First-principles data

DFT (PBE) predicts that tetragonal ordered Rb₀.₈K₀.₂Au (I4/m, tetragonal) has a crystal density of 5.13 g/cm³, an E_compound − E_competing phases of 23 meV per atom and a cohesive energy per atom of 2.17 eV atom⁻¹.
DFT (PBE) gives tetragonal La2 O6 S1 (I-42m, tetragonal) a crystal density of 4.95 g/cm³ and a cohesive energy per atom of 6.00 eV atom⁻¹. As measured, La2 O6 S1 (C2/c) has a density of 5.56 g/cm³ (directly measured, not X-ray density).
r2SCAN+U predicts that monoclinic Ca2 Co1 O6 Ta1 (P2₁/m, monoclinic) has a crystal density of 5.95 g/cm³ and an E_compound − E_competing phases of 37 meV per atom.
DFT (r2SCAN) gives hexagonal CrH (P6₃/mmc, hexagonal) (no spin) a crystal density of 6.70 g/cm³, a cohesive energy per atom of 2.78 eV atom⁻¹ and a density of states at the Fermi level of 0.504 per eV per atom.
DFT (r2SCAN) predicts that monoclinic Ba2 Nb1 O6 Tl1 (C2/m, monoclinic) has a crystal density of 7.41 g/cm³, an E_compound − E_competing phases of -28 meV per atom and a cohesive energy per atom of 5.57 eV atom⁻¹.
DFT (r2SCAN) predicts that orthorhombic Mg3 Na2 Pb2 (Ibam, orthorhombic) has a crystal density of 4.83 g/cm³, an E_compound − E_competing phases of 31 meV per atom, a cohesive energy per atom of 2.03 eV atom⁻¹ and a density of states at the Fermi level of 0.19 per eV per atom.
DFT (r2SCAN) predicts that tetragonal As1 Ce1 Gd1 (I4/mmm, tetragonal) has a crystal density of 8.39 g/cm³, an E_compound − E_competing phases of -4 meV per atom, a cohesive energy per atom of 4.79 eV atom⁻¹ and a density of states at the Fermi level of 1.25 per eV per atom.
DFT (r2SCAN) predicts that tetragonal Li2 O7 Os2 Pb1 (I4/mmm, tetragonal) has a crystal density of 8.80 g/cm³, an E_compound − E_competing phases of 68 meV per atom and a cohesive energy per atom of 4.92 eV atom⁻¹.
DFT (r2SCAN) gives hexagonal Ba1 Bi2 In2 (P6₃/mmc, hexagonal) a crystal density of 6.83 g/cm³, an E_compound − E_competing phases of -22 meV per atom, a cohesive energy per atom of 2.82 eV atom⁻¹ and a density of states at the Fermi level of 0.01 per eV per atom.
DFT (r2SCAN) predicts that orthorhombic Co1 Ga1 Ni3 (Cmmm, orthorhombic) has a crystal density of 9.12 g/cm³, a cohesive energy per atom of 4.48 eV atom⁻¹ and a density of states at the Fermi level of 0.666 per eV per atom.
DFT (r2SCAN) gives CsAgPd2F6 (Pmn21) a crystal density of 6.08 g/cm³, an E_compound − E_competing phases of 41 meV per atom and a cohesive energy per atom of 3.40 eV atom⁻¹.
DFT (r2SCAN) gives monoclinic B1 U1 (C2/m, monoclinic) a crystal density of 15.69 g/cm³, a cohesive energy per atom of 6.22 eV atom⁻¹ and a density of states at the Fermi level of 0.853 per eV per atom.
DFT (r2SCAN) gives hexagonal B1 Be1 Co3 Hf1 (P6/mmm, hexagonal) a crystal density of 9.86 g/cm³, a cohesive energy per atom of 5.47 eV atom⁻¹ and a density of states at the Fermi level of 0.40 per eV per atom.
DFT (PBE) gives YCo2B6 (Cmmm) a crystal density of 5.47 g/cm³, a cohesive energy per atom of 6.06 eV atom⁻¹ and a density of states at the Fermi level of 0.49 per eV per atom.
DFT (r2SCAN) predicts that orthorhombic Na1 O6 Os1 Rb2 (Imm2, orthorhombic) has a crystal density of 5.18 g/cm³ and a cohesive energy per atom of 4.19 eV atom⁻¹.
DFT (r2SCAN) predicts that orthorhombic H1 O4 Sr3 V1 (Pmmm, orthorhombic) has a crystal density of 5.00 g/cm³, an E_compound − E_competing phases of 6 meV per atom and a cohesive energy per atom of 5.24 eV atom⁻¹.
r2SCAN+U predicts that ilmenite-type NaMnCl₃ has a crystal density of 2.61 g/cm³ and an E_compound − E_competing phases of 5 meV per atom. In the lab, it shows a density of 2.62 g/cm³ (ilmenite type, 293 K, immersion in toluene).
DFT (r2SCAN) predicts that rhombohedral As1 Cl1 V2 (R-3m, rhombohedral) has a crystal density of 4.71 g/cm³, an E_compound − E_competing phases of 340 meV per atom and a cohesive energy per atom of 4.06 eV atom⁻¹.
DFT (r2SCAN) predicts that triclinic C4 K9 N11 (P-1, triclinic) has a crystal density of 1.99 g/cm³, an E_compound − E_competing phases of 33 meV per atom and a cohesive energy per atom of 4.28 eV atom⁻¹.
DFT (r2SCAN) predicts that Rb2Ni3O4 (R-3m) has a crystal density of 4.85 g/cm³, an E_compound − E_competing phases of -3 meV per atom and a cohesive energy per atom of 4.23 eV atom⁻¹.
DFT (PBEsol) gives La4C2Cl5 (Immm) a crystal density of 4.76 g/cm³ and a density of states at the Fermi level of 0.20 per eV per atom.
DFT (r2SCAN) predicts that orthorhombic Os5 Pd1 Re4 (Amm2, orthorhombic) has a crystal density of 20.96 g/cm³, a cohesive energy per atom of 7.53 eV atom⁻¹ and a density of states at the Fermi level of 0.64 per eV per atom.
r2SCAN+rVV10 predicts that trigonal Ba1 Hg1 Mg1 P2 (P3m1, trigonal) has a crystal density of 5.65 g/cm³ and a cohesive energy per atom of 3.21 eV atom⁻¹.
DFT (r2SCAN) gives rhombohedral Fe1 I1 Na2 O6 (R3, rhombohedral) a crystal density of 4.37 g/cm³, an E_compound − E_competing phases of -26 meV per atom and a cohesive energy per atom of 3.77 eV atom⁻¹.